compound & space group & system & functional & remark & result \\
\hline
amorphous ternary oxide containing indium and zinc in a mole ratio of 2 to 1 & - & H atom (neighbours In at 1.78 Å (which has 4 O), In at 2.00 Å (5 O); nearest O at 2.55 and 2.58 Å) at an O vacancy holding one H (charge -1; as H on metal; the missing O was bonded to 3 In; nearest metals In at 1.9 Å, In at 2.0 Å, In at 2.7 Å, Zn at 3.0 Å and Zn at 3.1 Å) & LAK on r2SCAN geometries & such values missed their lab check, which had only other elements; a learned potential made the glass; it may ionize in a larger cell; metals trap two of the electrons, and in HSE06 such forms are almost never as stable as charge +1 & ²H quadrupolar coupling constant (C_Q) 0.063 MHz; electric field gradient asymmetry parameter 0.26 \\
BaF2(111) & - & ligand transfer F* + BCl3 → Cl* + BFCl2, which hands Cl to a top Ba atom (originally bonded to 7 F), 1.48 nm² cell & ωB97M-V//r2SCAN+rVV10 & not checked against measurements & energy of the most stable bound state found, relative to the separated reactants -2.48 eV; reaction energy from the most strongly bound state found to the separated products 1.54 eV \\
Li and Al co-doped wurtzite ZnO (4.17% and 4.17% of cation sites, respectively) & - & zero external stress, single Zn44Li2Al2O48 SQS cell, concerted ferroelectric switching via layered hexagonal geometry & r2SCAN+rVV10 & - & mean anion displacement between the two polarization states, relative to the cations 1.241 Å; anion effective charge Z_eff averaged over its displacement -2.00 e \\
alpha-quartz GeO2 & #152 & Al_Ge defect, charge +1, spin 1, about C2 symmetry, nucleus: Ge with 4 O at 1.71 to 1.86 Å, 1.86 Å from the atom with the most spin, mean of 2 alike & DD-PBE0 on HSE06 geometries & the isotropic part lacks core polarization & isotropic ⁷³Ge hyperfine constant 5.63 MHz; ⁷³Ge axial hyperfine parameter b (defined by A∥ = a + 2b) 0.20 MHz \\